Computed values

Formula  Space group  Case  Method  Strain energy Es [meV atom⁻¹]  Mean biaxial stress (tension positive) [GPa]
SrMg2N2  P-3m1  (0001)-plane biaxial strain: +1%  GGA-PBEsol  1.810  2.075